1. ordered CaAl₁.₅Ga₂.₅ [Amm2], (010) in-plane biaxial strain of +3%: DFT-r2SCAN distance from gallium to the furthest atom in its first coordination sphere 2.647 angstrom, lattice strain perpendicular to the (010) planes -2.109 %
2. Fe3C2 [Cmcm]: DFT-r2SCAN (remark: doubtful) V/N 8.7 Å^3/atom
3. LiAuAl₂Se₄ [I-42m]: PET-MAD-S 1.6 (machine-learned potential) V/N 23.5 Å^3/atom
4. LiIBr₂ [R-3m]: SCAN orientationally averaged effective hole mass (harmonic average) 1.097 m_e